Calculated properties

Task: estimate the DFT-r2SCAN result for Ir-193 Mossbauer data on SrIrIn₂Ga₂ in Pmma.
Answer: Mössbauer quadrupole splitting of iridium 0.52 mm/s, EFG tensor eigenvalue Vzz for Ir 3.34 ×10²¹ V/m² and (Vxx − Vyy)/Vzz at the Ir site 0.00

Q: What does r2SCAN with HSE06 band edges give for a Nb dopant on a Ti site (Nb_Ti) in LN-type zinc metatitanate (in the growth that favours it most) (remark: further charges may be stable)?
A: The defect formation enthalpy with the Fermi energy at midgap is -0.92 eV.

Task: estimate the GW (G0W0 from r2SCAN) result for potassium cuprate(III) (KCuO₂) in Cmcm.
Answer: calculated band gap Eg 3.20 eV

Task: estimate the r2SCAN with hybrid band edges result for amorphous Al0.7Ta0.3O1.8 on monolayer MoTe2 (remark: a learned potential made the glass; this method failed its lab check).
Answer: CBO (Al₀.₇Ta₀.₃O₁.₈ − MoTe₂) 1.473 eV

Q: What does r2SCAN+rVV10 give for Au-197 Mossbauer data on BaYAuSe₂S in Cmcm?
A: The Mössbauer quadrupole splitting of gold is -0.59 mm/s, the EFG tensor eigenvalue Vzz for Au is -5.26 ×10²¹ V/m² and the (Vxx − Vyy)/Vzz at the Au site is 0.63.

Task: estimate the DFT-r2SCAN result for BaAu₂(SO₄)₄ in C2/m (at 300 K).
Answer: median lifetime of phonons carrying heat along the worst-conducting direction 7.5 ps

Q: What does r2SCAN+rVV10 give for SiO₂(111) (α-cristobalite structure) with a Pt(111) overlayer (remark: this method failed a lab check: a work of adhesion's change between two substrates)?
A: The separation work is 0.31 J/m² and the metal–substrate work of adhesion Wa (not exceeding 2σ_metal) is 0.31 J/m².

Task: estimate the r2SCAN with HSE06 band edges result for Mg on Sc's site in Sc11Nb3O24 in P1 (site 1a at 0.3 0.64 0.83, in the growth that favours it most).
Answer: defect formation enthalpy with the Fermi energy at midgap 0.28 eV

Q: What does DFT-r2SCAN give for Y3Ir2Cu2Si4 in Immm?
A: The EFG tensor eigenvalue Vzz for Ir is 5.89 ×10²¹ V/m², the (Vxx − Vyy)/Vzz at the Ir site is 0.08, the magnitude of CQ(Ir) is 116 MHz and the highest Ir NQR frequency is 58.1 MHz.

Task: estimate the DFT-r2SCAN result for NbNiPt6 in Fmmm.
Answer: (Vxx − Vyy)/Vzz at the Ni site 0.29

Task: estimate the r2SCAN+SOC result for TeSe2 in P21 (remark: The undoped crystal's own electrons and holes change the coefficient by 10 μV/K or more up to 10¹⁸ per cm³ at 900 K, and the second set's often at heavier doping and lower temperature too. Those values hang on the gap, and on giving electrons and holes the same relaxation time. r2SCAN usually makes a gap too narrow. HSE06 gives these bands a gap of 1.25 eV).
Answer: Seebeck coefficient S of the undoped material at 600 K along the axis of second-highest conductivity 17 μV/K

Task: estimate the r2SCAN+SOC result for Ti3FeRh4 in C2/m.
Answer: orbital magnetic moment of iron with spins along [1 0 3̄] 0.060 μ_B and orbital moment μL of Fe for b-axis magnetisation 0.055 μ_B

Task: estimate the DFT-r2SCAN result for Sr₂AuGa₇ in P4mm.
Answer: EFG tensor eigenvalue Vzz for Au -13.7 ×10²¹ V/m², (Vxx − Vyy)/Vzz at the Au site 0.00, magnitude of CQ(Au) 182 MHz and highest Au NQR frequency 90.9 MHz

Task: estimate the DFT-r2SCAN result for YUPt₆ in P4/mmm.
Answer: EFG tensor eigenvalue Vzz for Y 0.18 ×10²¹ V/m²

Task: estimate the DFT-r2SCAN result for ScFeGa in C2/m.
Answer: Curie temperature TC 409 K, TMF 757 K, paramagnetic Curie temperature θp 757 K, magnon band width 397 meV, spin-wave stiffness 301 meV Å² and exchange stiffness 4.4 pJ/m

Task: estimate the DFT-r2SCAN result for TiP₂S₆ in Fdd2.
Answer: electron polaron mass 5.5 m₀ and h⁺ polaron eff. mass 2.6 m₀

Q: What does DFT-r2SCAN give for SrCoN₃ in C2/m (at 300 K)?
A: The κph ∥ a is 3.2 W/(m·K), the lattice thermal conductivity along the b axis is 1.6 W/(m·K) and the κ_lat (c axis) is 2.3 W/(m·K).

Task: estimate the r2SCAN+rVV10 with HSE06 band edges result for an I4₁md NbAs(001) contact on Fm3̄m SrS(100) (remark: this method failed a lab check: a barrier's change between two metals on one substrate).
Answer: n-SBH 2.17 eV and p-SBH 1.25 eV

Q: What does DFT-r2SCAN give for HfNiPdPt in Pmmm?
A: The EFG tensor eigenvalue Vzz for Pt is -14.6 ×10²¹ V/m² and the (Vxx − Vyy)/Vzz at the Pt site is 0.30.

Task: estimate the r2SCAN+rVV10 result for Ba₈Rh₂F in C2/m.
Answer: plasma frequency ωp 1.76 eV, RMS Fermi velocity 2.79 ×10⁵ m/s, interconnect figure of merit ρλ 47.5 ×10⁻¹⁶ Ω m², lowest plasma frequency ωp 1.04 eV, highest plasma frequency ωp in any direction 2.30 eV and resistivity × MFP along the best axis 28.1 ×10⁻¹⁶ Ω m²

Q: What does DFT-r2SCAN give for V₆FeCo in P4/mmm?
A: The TMF is 707 K.

Q: What does r2SCAN+rVV10 with HSE06 band edges give for I-42d CdSnAs2(100) on F-43m InAs(100), fit 3 (remark: not checked against measurements)?
A: The VBO (CdSnAs₂ − InAs) is 0.08 eV and the CBO (CdSnAs₂ − InAs) is -0.02 eV.

Q: What does HSE06+SOC give for electrons in WMo3Te2Se6 in P3m1?
A: The peak τ-scaled power factor σS²/τ at 300 K is 9.1 ×10¹⁰ W/(m K² s), the peak τ-scaled power factor σS²/τ at 600 K is 28 ×10¹⁰ W/(m K² s) and the peak τ-scaled power factor σS²/τ at 900 K is 46 ×10¹⁰ W/(m K² s).

Q: What does HSE06+SOC give for conduction-band electrons in rubidium tetraperoxotantalate (Rb₃Ta(O₂)₄) in I4̄2m?
A: The thermopower at 300 K for a doping level of 1e+18 cm⁻³ is -585 μV/K, the thermopower at 300 K for a doping level of 1e+19 cm⁻³ is -388 μV/K, the thermopower at 300 K for a doping level of 1e+20 cm⁻³ is -210 μV/K and the thermopower at 300 K for a doping level of 1e+21 cm⁻³ is -93 μV/K.